{"compound": "Ca₃Cu₂Sn₄", "space_group": "#12", "method": "r2SCAN", "CIELAB lightness L*": 75, "CIELAB a* (+ red, − green)": 2, "CIE 1976 b* coordinate": -4, "CIE 1976 a,b chroma": 4}
{"compound": "Ni3Sn2Se2", "space_group": "R-3m", "method": "r2SCAN", "CIELAB lightness L*": 75, "CIELAB a* (+ red, − green)": 1, "CIE 1976 b* coordinate": 3, "CIE 1976 a,b chroma": 3}
{"compound": "In₃N₂Sc₇", "space_group": "#65", "method": "r2SCAN", "CIELAB lightness L*": 74, "CIELAB a* (+ red, − green)": 3, "CIE 1976 b* coordinate": -1, "CIE 1976 a,b chroma": 3}
{"compound": "CSnTh₃", "space_group": "#63", "method": "r2SCAN", "CIELAB lightness L*": 79, "CIELAB a* (+ red, − green)": 1, "CIE 1976 b* coordinate": 5, "CIE 1976 a,b chroma": 5}
{"compound": "CuHoP₂", "space_group": "#129", "method": "r2SCAN", "CIELAB lightness L*": 71, "CIELAB a* (+ red, − green)": -1, "CIE 1976 b* coordinate": 7, "CIE 1976 a,b chroma": 7}
{"compound": "InIrSr₂", "space_group": "#38", "method": "r2SCAN", "CIELAB lightness L*": 76, "CIELAB a* (+ red, − green)": -2, "CIE 1976 b* coordinate": 0.00, "CIE 1976 a,b chroma": 2}
{"compound": "La2ScRhPd2Sn3", "space_group": "Amm2", "method": "r2SCAN", "CIELAB lightness L*": 77, "CIELAB a* (+ red, − green)": -1, "CIE 1976 b* coordinate": 0.00, "CIE 1976 a,b chroma": 1}
{"compound": "monoclinic C₂Th", "method": "r2SCAN", "CIELAB lightness L*": 86, "CIELAB a* (+ red, − green)": -6, "CIE 1976 b* coordinate": 18, "CIE 1976 a,b chroma": 19}
{"compound": "Ga₃N₂Sc₇", "space_group": "#65", "method": "r2SCAN", "CIELAB lightness L*": 76, "CIELAB a* (+ red, − green)": 2, "CIE 1976 b* coordinate": 1, "CIE 1976 a,b chroma": 2}
{"compound": "HfRh₆Y₅", "space_group": "#71", "method": "r2SCAN", "CIELAB lightness L*": 72, "CIELAB a* (+ red, − green)": 5, "CIE 1976 b* coordinate": 14, "CIE 1976 a,b chroma": 15}
{"compound": "Al₉BaIr", "space_group": "#194", "method": "r2SCAN", "CIELAB lightness L*": 83, "CIELAB a* (+ red, − green)": 0.00, "CIE 1976 b* coordinate": 0.00, "CIE 1976 a,b chroma": 1}
{"compound": "AlCuZn", "space_group": "#11", "method": "r2SCAN", "CIELAB lightness L*": 88, "CIELAB a* (+ red, − green)": 0.00, "CIE 1976 b* coordinate": -3, "CIE 1976 a,b chroma": 4}
{"compound": "La2NiPd3As4", "space_group": "P-4m2", "method": "r2SCAN", "CIELAB lightness L*": 73, "CIELAB a* (+ red, − green)": -1, "CIE 1976 b* coordinate": 0.00, "CIE 1976 a,b chroma": 1}
{"compound": "Nb2OsB2", "space_group": "P4/mnc", "method": "r2SCAN", "CIELAB lightness L*": 78, "CIELAB a* (+ red, − green)": 2, "CIE 1976 b* coordinate": 4, "CIE 1976 a,b chroma": 4}
{"compound": "AgMgPtSc", "space_group": "#216", "method": "r2SCAN", "CIELAB lightness L*": 74, "CIELAB a* (+ red, − green)": 5, "CIE 1976 b* coordinate": 5, "CIE 1976 a,b chroma": 8}
{"compound": "Ca₃In₂Mg₂", "space_group": "#71", "method": "r2SCAN", "CIELAB lightness L*": 86, "CIELAB a* (+ red, − green)": -2, "CIE 1976 b* coordinate": 14, "CIE 1976 a,b chroma": 14}
{"compound": "Ag₃Au₄In₂", "space_group": "#12", "method": "r2SCAN", "CIELAB lightness L*": 89, "CIELAB a* (+ red, − green)": 0.00, "CIE 1976 b* coordinate": 7, "CIE 1976 a,b chroma": 7}
{"compound": "Ca₃Ga₄Pd₂", "space_group": "#12", "method": "r2SCAN", "CIELAB lightness L*": 83, "CIELAB a* (+ red, − green)": -2, "CIE 1976 b* coordinate": 2, "CIE 1976 a,b chroma": 3}
{"compound": "MgScY", "space_group": "#63", "method": "r2SCAN", "CIELAB lightness L*": 81, "CIELAB a* (+ red, − green)": -2, "CIE 1976 b* coordinate": 2, "CIE 1976 a,b chroma": 3}
{"compound": "HfMo₁₄Ti", "space_group": "#65", "method": "r2SCAN", "CIELAB lightness L*": 82, "CIELAB a* (+ red, − green)": 1, "CIE 1976 b* coordinate": 2, "CIE 1976 a,b chroma": 2}
{"compound": "Mg₂NiSi₂", "space_group": "#12", "method": "r2SCAN", "CIELAB lightness L*": 73, "CIELAB a* (+ red, − green)": 1, "CIE 1976 b* coordinate": -8, "CIE 1976 a,b chroma": 8}
{"compound": "RhSnTh", "space_group": "#189", "method": "r2SCAN", "CIELAB lightness L*": 76, "CIELAB a* (+ red, − green)": 3, "CIE 1976 b* coordinate": 0.00, "CIE 1976 a,b chroma": 3}
{"compound": "CCaCo₂Ge", "space_group": "#63", "method": "r2SCAN", "CIELAB lightness L*": 77, "CIELAB a* (+ red, − green)": -1, "CIE 1976 b* coordinate": 3, "CIE 1976 a,b chroma": 4}
{"compound": "IrMg₇Pt₂", "space_group": "#156", "method": "r2SCAN", "CIELAB lightness L*": 85, "CIELAB a* (+ red, − green)": -1, "CIE 1976 b* coordinate": 3, "CIE 1976 a,b chroma": 4}
{"compound": "AgMgSc₂", "space_group": "#225", "method": "r2SCAN", "CIELAB lightness L*": 75, "CIELAB a* (+ red, − green)": -7, "CIE 1976 b* coordinate": 1, "CIE 1976 a,b chroma": 7}
{"compound": "Rh₅Sc₂Si₂Sn", "space_group": "#127", "method": "r2SCAN", "CIELAB lightness L*": 75, "CIELAB a* (+ red, − green)": 1, "CIE 1976 b* coordinate": 6, "CIE 1976 a,b chroma": 6}
{"compound": "Ca₄In₃Mg", "space_group": "#166", "method": "r2SCAN", "CIELAB lightness L*": 80, "CIELAB a* (+ red, − green)": -3, "CIE 1976 b* coordinate": -5, "CIE 1976 a,b chroma": 5}
{"compound": "CaP₄U₃", "space_group": "#65", "method": "r2SCAN", "CIELAB lightness L*": 64, "CIELAB a* (+ red, − green)": 1, "CIE 1976 b* coordinate": -2, "CIE 1976 a,b chroma": 2}
{"compound": "Zr2Ti5Co2Pd", "space_group": "P4/mbm", "method": "r2SCAN", "CIELAB lightness L*": 79, "CIELAB a* (+ red, − green)": 1, "CIE 1976 b* coordinate": 2, "CIE 1976 a,b chroma": 2}
{"compound": "LaTaRu2", "space_group": "P4/mmm", "method": "r2SCAN", "CIELAB lightness L*": 78, "CIELAB a* (+ red, − green)": 5, "CIE 1976 b* coordinate": 2, "CIE 1976 a,b chroma": 5}
{"compound": "AgAuCs₂", "space_group": "#38", "method": "r2SCAN", "CIELAB lightness L*": 64, "CIELAB a* (+ red, − green)": -2, "CIE 1976 b* coordinate": -1, "CIE 1976 a,b chroma": 2}
{"compound": "Al₂Cu₂MgPd₂Ti", "space_group": "#115", "method": "r2SCAN", "CIELAB lightness L*": 75, "CIELAB a* (+ red, − green)": 1, "CIE 1976 b* coordinate": -5, "CIE 1976 a,b chroma": 5}